{"formula": "rhombohedral Cr1 F6 Y1", "sg": "R-3, #148", "xc": "r²SCAN", "remark": "doubtful", "hole effective mass m_h* harmonically averaged over directions [m_e]": 7.563}
{"formula": "triclinic Mg1 O8 P4", "sg": "P-1, #2", "xc": "r²SCAN", "remark": "doubtful: two programs disagree under PBEsol", "c lattice constant [Å]": 6.208}
{"formula": "orthorhombic Cd2 Hg1 S1 Se3 Zn1", "sg": "Pmm2, #25", "case": "under biaxial strain of -1.2% in the (001) plane", "xc": "GGA-PBEsol", "frequency of the lowest Γ-point optical mode (negative values denote imaginary frequencies) [cm⁻¹]": 21.18}
{"formula": "tetragonal Ag1 Al4 In2 Li5 Se12", "sg": "I-4, #82", "xc": "MACE-MPA-0 (machine-learned potential)", "K_0 [GPa]": 35}